Simulation summary

transition-state theory on optB88-vdW//r²SCAN+rVV10 predicts that the reaction O-H* + HfCl4 → O-HfCl3* + HCl at a full inhibitor layer of 1,3-diisopropylimidazol-2-ylidene (bound by IiPr + H* → C9H17N2*; 0.7 per nm²) on a-SiO₂ (4.1 OH/nm²) (at a gas pressure of 10 Pa, in a 1.45 nm² simulation cell) (remark: not checked against measurements; one patch of a glass that a learned potential made; the slab has a lower form; with estimated vibrations) has a base-10 logarithm of the per-site net rate in s⁻¹ at 150 °C, assuming no competing reactions of 0.3, a base-10 logarithm of the per-site net rate in s⁻¹ at 250 °C, assuming no competing reactions of 2.7 and a base-10 logarithm of the per-site net rate in s⁻¹ at 350 °C, assuming no competing reactions of 3.9.